Compound & Space group & System & Method & Result \\
\hline
intermetallic MnFe3Co & - & thin (010)-oriented layer, slab thickness of about 8 Å, indexed in the ordered cell, Mn atoms nearest the surface replaced with Pt & PBEsol+DMFT & largest paramagnetic-state d-shell local moment at long times 2.395 μB; largest equal-time local magnetic moment of any d shell 2.768 μB \\
barium manganese tungsten oxide (Ba3Mn2WO9) & P-3m1 & neutral missing manganese atom, cell size N_atoms = 30 & PBEsol+DMFT & largest paramagnetic-state d-shell local moment at long times 2.988 μB; largest equal-time local magnetic moment of any d shell 3.179 μB \\
intermetallic La2Rh2Au & P2/m & - & PBEsol+DMFT & largest paramagnetic-state d-shell local moment at long times 0.042 μB; largest equal-time local magnetic moment of any d shell 1.185 μB; quasiparticle mass renormalization 1.063 \\
intermetallic RhPdNiAl & F-43m & (1 1 0) surface, slab thickness = 4.2 Å & PBEsol+DMFT & largest paramagnetic-state d-shell local moment at long times 0.778 μB; largest equal-time local magnetic moment of any d shell 1.130 μB; quasiparticle mass renormalization 3.237 \\
gold cobalt fluoride (AuCoF6) & - & atomically thin sheet & PBEsol+DMFT & largest paramagnetic-state d-shell local moment at long times 3.767 μB; largest equal-time local magnetic moment of any d shell 3.797 μB \\
intermetallic HfZrMoZn & P4mm & (1 1 0) surface, slab thickness = 4.8 Å & PBEsol+DMFT & largest paramagnetic-state d-shell local moment at long times 0.147 μB; largest equal-time local magnetic moment of any d shell 1.765 μB; quasiparticle mass renormalization 1.063 \\
KH4MnO2Cl3 & P-1 & N substituting for O (site 2 of 2), 1 in 8 & PBEsol+DMFT & largest paramagnetic-state d-shell local moment at long times 4.856 μB; largest equal-time local magnetic moment of any d shell 4.870 μB \\
intermetallic BaPd5 & P6/mmm & - & PBEsol+DMFT & largest paramagnetic-state d-shell local moment at long times 0.082 μB; largest equal-time local magnetic moment of any d shell 0.623 μB \\